PBEsol gives Ba4Zr3SnO12 in P4/mmm (+2% biaxial strain in the (001) plane, other dimensions held) (remark: without LO-TO splitting) a top zone-centre optical mode of 712 cm-1.

r2SCAN gives ordered PbZr0.5Ti0.5O3 in Pmm2, orthorhombic (remark: doubtful) an effective mass of electrons of 1.16 m₀.

PBE+D3(BJ) predicts that Li2CuO2 in C2/m has a computed E_gap of 0.24 eV.

PBEsol predicts that CoAg2Al in P3m1 (at 10 GPa) has a cell volume per atom of 13.7 Å³ per atom.

r2SCAN predicts that WS2 in P63/mmc (+3% uniaxial strain along [11-20]) (remark: doubtful: it includes the strain energy of another functional's geometry) has an E_strain of 3.929 meV/atom.

PBE gives Ta3Mn4C7 (tantalum manganese carbide) in Cmcm, orthorhombic a maximum spin magnetic moment on a single atom of 1.960 μB.

PBEsol gives LiAgB2C2 in P-3m1 a cell volume per atom of 8.7 Å³ per atom.

HSE06 predicts that ordered MgS0.5Se0.25Te0.25 in P3m1, trigonal has a computed lowest direct bandgap of 2.309 eV.

r²SCAN+rVV10 predicts that the Au-Cu-Sn compound AuCu3Sn4 in C2, monoclinic (remark: doubtful: it includes the strain energy of another functional's geometry) has a formation enthalpy of -0.05 eV/atom.

PBE gives ordered Cd0.5Hg0.5Se in P3m1, trigonal ((11-20) plane strained biaxially by -1.5%) a computed E_gap of 0.00 eV.

MACE-MPA-0 (machine-learned potential) gives InGaO3 (indium gallium oxide) in R3, rhombohedral a formation enthalpy of -1.79 eV/atom.

PBE gives Sr4AuInN2 (strontium gold indium nitride) in Amm2, orthorhombic a cell volume per atom of 25.3 Å³ per atom.

PBE gives V2S5 (vanadium sulfide) in Cmmm, orthorhombic a mean density of states in a window of roughly ±0.2 eV centred on E_F of 0.516 states/eV per atom, a spin polarization near E_F of 15.19 % and a maximum spin magnetic moment on a single atom of 0.632 μB.

PBEsol gives ordered TiGe0.5Si1.5 in C222, orthorhombic (shear strain of +3.6% between the [010] and [001] directions) a computed E_gap of 0.00 eV.

PBE+D3(BJ) gives ordered SnS0.5Se1.5 in P-3m1, trigonal (ordered, space group P-3m1, 25% unlike pairs) a cell volume per atom of 24.7 Å³ per atom.

PBEsol predicts that cubic perovskite KTaO3 ((111) plane strained biaxially by +2.4%) (remark: doubtful) has a wavenumber of the lowest-lying optical phonon at the Brillouin zone centre (negative if imaginary) of -90.83 cm-1.